1. In8TeSeS6 (Cm), -0.5% biaxial strain in the (010) plane: PBE hole mass (harmonic mean over directions) 0.845 m_e
2. ordered InSe0.5S0.5 (Pnma): r2SCAN+rVV10 hole mass (harmonic mean over directions) 0.286 m_e
3. cubic perovskite PbSnO3 (Pm-3m): PBEsol (remark: doubtful) hole mass (harmonic mean over directions) 1.422 m_e
4. MgLaInO4 (I4mm), on the lattice of MgLaYO4: TPSS hole mass (harmonic mean over directions) 1.897 m_e
5. huntite-type LaFe3B4O12: PBEsol (remark: not the ground state; doubtful) hole mass (harmonic mean over directions) 2.989 m_e
6. silica (Pna21), +2.25% shear strain between [100] and [010]: PBEsol hole mass (harmonic mean over directions) 2.774 m_e, energy relative to the unstrained cell 0.756 meV/atom, shear stress 0.830 GPa
7. MgSn3O4 (P4mm): vdW-DF-cx hole mass (harmonic mean over directions) 1.048 m_e
8. 24R-silicon carbide, +3% biaxial strain in the (0001) plane, other dimensions held: vdW-DF hole mass (harmonic mean over directions) 0.533 m_e [measured: unstrained SiC (phase not stated): hole mass 1 m_e (mean value)]
9. α-lithium gallate, +1.2% uniaxial strain along [11-20]: PBEsol (remark: doubtful) hole mass (harmonic mean over directions) 1.556 m_e
10. Sn2CSiO8 (C2), +2% biaxial strain in the (100) plane: PBEsol+D3(BJ) (remark: doubtful) hole mass (harmonic mean over directions) 6.414 m_e
11. sodium iron oxide (Na4FeO3) (Cc), +2% uniaxial strain along [001], other dimensions held: PBEsol (remark: doubtful) hole mass (harmonic mean over directions) 2.244 m_e
12. HfWO5 (Pmn21): RPBE (remark: doubtful) hole mass (harmonic mean over directions) 1.590 m_e